Calculated properties

[RPBE] a single Mn adatom on Cu(100) (remark: the same calculation in r2SCAN+rVV10 missed its lab check on metal adatoms): adsorption energy from the free atom (negative if bound) = -2.152 eV
[RPBE] single Co adatom on Ru(0001) with Mn in a quarter of its top layer (remark: the same calculation in r2SCAN+rVV10 missed its lab check on metal adatoms; the added element's arrangement is assumed): adsorption energy from the free atom (negative if bound) = -3.646 eV